Calculated properties

formula; space group; case; functional; remark; result; lab value
S1 Se1 W1; C2/m; freestanding sheet, 1 layer; PBE+D3(BJ); -; cleavage energy E_cl 0.6 J m-2; -
Cd1 O2 Zn1; P4/mmm; (110) face, 4.5 Å film; r²SCAN+D4; -; ionization energy 4.7 eV; -
Mn1 Ni1 O6 Ti2; R3; -; PET-OMat-S (machine-learned potential); not the ground state; E_mix (ref. NiTiO3 and MnTiO3, both R-3) 2.882 meV per atom; -
ScIn3N4; P4/mmm; under -3% of biaxial strain in the (001) plane; DFT-PBEsol; -; "lattice constant a 4.475 Å; lattice parameter c 4.726 Å"; -
TiPt3SSe7; Pm; neutral Se vacancy (site 6 of 7), 24-atom cell; rev-vdW-DF2; -; near-Fermi-level density of states (DOS, window half-width ≈ 0.4 eV) 0.316 states/eV per atom; -
Co1 Cu1 Te4; P21/c; (001) face, 6.3 Å film; MACE-MPA-0 (machine-learned potential); -; specific surface energy 0.2 J m-2; -
Ga3PAs2; Imm2; (010) surface, 12.0 Å film; DFT-PBE; -; specific surface energy 0.6 J m-2; -
MgPb; Pmma; (100) surface, 16.0 Å film; DFT-PBE; doubtful: it includes the strain energy of another functional's geometry; specific surface energy 0.3 J m-2; -
epsilon-Au3In; -; (100) face, 9.6 Å film; PET-OMat-S (machine-learned potential); -; specific surface energy 0.6 J m-2; -
Bi1 Cu2 Ga1; P-6m2; -; SevenNet-l3i5 (machine-learned potential); -; "second-order elastic constant C44 22.65 GPa; Poisson's ratio ν_H in the Hill approximation 0.431"; -
C2 Na2 Pd1; P-3m1; B-for-C substitution (BC), 1 in 12; r²SCANh; -; calculated HOMO-LUMO energy gap ΔE_HL 0.000 eV; -
Br1 Cd2 Cl1 H2 O2; P3m1; -; DFT-HSE06; -; calculated bandgap energy 3.0 eV; -
monoclinic copper germanium sulfide; -; (010) face, 16.7 Å film; DFT-r2SCAN; -; ionization energy 5.2 eV; -
tetragonal tin monoxide; -; freestanding sheet, 4 layers; PBE+D3(BJ); -; EA 3.9 eV; SnO (P4/nmm): electron affinity 3.8 eV (printed film about 4 nm thick, UPS)
Hf1 Se1 Te1; -; freestanding sheet; DFT-HSE06; -; calculated bandgap energy 0.4 eV; -
SnGe3S5Se3; -; sheet; rSCAN; doubtful; ionization energy 6.0 eV; -
Ga2 P1 Sb1; R3m; (11-20) face, 4.0 Å film; DFT (LDA); -; EA 3.9 eV; -
RuNiGe2; P21; -; PET-OMat-S (machine-learned potential); -; formation energy -0.3 eV atom⁻¹; -
Mo; -; (110) film, about 9 Å thick, with W for the outermost Mo; PW91; -; calculated bandgap energy 0.0 eV; -
thortveitite-type cadmium pyroarsenate; -; (110) face, 5.5 Å film; DFT-PBEsol; -; specific surface energy 0.6 J m-2; -
K3 Na4 Rb1 Te4; P-43m; -; DFT-PBEsol; -; "mean high-frequency relative permittivity 3.978; orientationally averaged refractive index in the long-wavelength limit 1.994; double refraction (n_e − n_o) 0.000"; -
Hf1 Se6 Sn2; C2/m; -; r²SCAN+rVV10; -; calculated bandgap energy 0.3 eV; -
zinc-blende GaAs; F-43m; (110) surface, 10.0 Å film; DFT-PBEsol; -; ionization energy 4.9 eV; ionisation energy 5.4 eV (single crystal, (110) face, cleaved surface, photoelectric yield spectra)
Bi2 Sb2 Se3 Te3; Pm; -; PET-MAD-S 1.6+D3(BJ) (machine-learned potential); -; B_0 34 GPa; -
Nb2CAs MAX phase; -; B-for-C substitution (BC), 12.5% B; WC; -; near-Fermi-level density of states (DOS, window half-width ≈ 0.4 eV) 0.339 states/eV per atom; -
Bi1 Sb1 Se2 Te1; -; freestanding sheet; PBE+D3(BJ); -; ionization energy 5.6 eV; -
Hf2 Se6 Ti1; C2/m; -; PBE+D3(BJ); doubtful; near-Fermi-level density of states (DOS, window half-width ≈ 0.2 eV) 0.160 states/eV per atom; -
Ag1 Li1 P2 Y1; P2/m; neutral N at an interstitial site (N_i), 30-atom cell; DFT-PBEsol; -; near-Fermi-level density of states (DOS, window half-width ≈ 0.4 eV) 0.335 states/eV per atom; -
B2 ZrRu; -; (110) face, 18.3 Å film; MACE-MPA-0 (machine-learned potential); -; specific surface energy 1.9 J m-2; -
Al1 As5 Ga5 P1; Pm; neutral As on the Ga site (AsGa) (site 5 of 5), 24-atom cell, from the pure elements; PBE+D3(BJ); doubtful: it includes the strain energy of another functional's geometry; E_f 1.9 eV; -
ZrSnGe4Si2O16; Cm; -; DFT-r2SCAN; -; "calculated density 5.791 g/cc; average nearest-neighbor distance ⟨d_NN⟩ 1.863 Å; lattice constant a 8.904 Å; lattice constant b 5.824 Å; lattice parameter c 9.992 Å; lattice angle β of the conventional cell 115.9 °"; -
TaNb2AlCN3; Pmm2; -; LDA (VWN); -; near-Fermi-level density of states (DOS, window half-width ≈ 0.4 eV) 0.339 states/eV per atom; -